the reaction Rh(C2H4)2(Cp)* → Rh(C2H4)(Cp)* + C2H4* on Al/Rh-terminated RhAl(110) was studied in harmonic transition-state theory on r2SCAN+rVV10//rev-vdW-DF2 (remark: the same calculation in rev-vdW-DF2 missed its lab check on barriers; only an estimate, as no saddle converged), where its log10 of the forward rate constant in s⁻¹ (200 °C) equals -1.1, its log10 of the forward rate constant in s⁻¹ (300 °C) equals 1.7, its log10 of the forward rate constant in s⁻¹ (400 °C) equals 3.8, its log10 of the backward rate constant in s⁻¹ (300 °C, per site at unit coverages) equals -13.6 and its log10 of the reaction probability per collision from the gas (300 °C) equals -7.6.